DFT results

At the DFT (LDA) level, BeZnSe2 [P3m1] (-4.5% uniaxial strain along [0001]) shows a theoretical minimum vertical band gap of 2.235 eV. According to DFT-HSE06, orthorhombic MgScPdZn [Imm2] has a theoretical band-gap energy of 0.00 eV. At the r²SCAN+D3(BJ)-ATM level, NiAs-type MgTe [P63/mmc] (+1% biaxial strain in the (0001) plane) shows an energy relative to the unstrained structure of 1.789 meV per atom and an average of the two in-plane principal stresses (tension taken as positive) of 1.089 GPa. At the DFT-r2SCAN level, hexagonal MgScRh [P-62m] shows a bulk resistivity at room temperature of 48.8 μΩ cm. According to DFT-r2SCAN, tetragonal Nb5Mo [P4/mmm] has a 300 K lattice-scattering resistivity in the basal plane of 15.52 μΩ cm, a phonon-limited electrical resistivity ρ_c at 300 K of 21.17 μΩ cm, a λ of 0.956 and an electron mean free path λ (300 K) of 3.734 nm. According to DFT-r2SCAN, wolframite-type MgWO4 [P2/c] (under biaxial strain of +1.6% in the (001) plane, other dimensions fixed) has an avg. NN distance r_NN of 1.879 Å, a distance from magnesium to the closest atom in its first coordination shell of 2.082 Å and a longest Mg–neighbour distance in the first coordination sphere of 2.218 Å. According to DFT-PBEsol, monoclinic Al4AsSbBi2 [P2/m] (at 1 GPa) has a lowest zone-center optical phonon frequency (negative if imaginary) of -32.29 cm^-1. At the PBEsol+DMFT level, cubic LiTiIrSi [F-43m] shows a highest long-lived on-site d-electron moment in the paramagnetic (PM) phase of 0.039 μB and a max. instantaneous d moment of 1.589 μB.